DFT results

HSE12s predicts that rhombohedral ordered In0.25Ga0.75P0.75As0.25 (R3m, rhombohedral) has a computed minimum direct band gap of 1.173 eV.